Formula	Space group	Theory	Remark	Energy of mixing from Hf6MnAs2 and Hf6MnP2 in the P-62m structure [meV/atom]
Hf6MnAsP	P-6	MS-B86bl	doubtful: it includes the strain energy of another functional's geometry	-1.223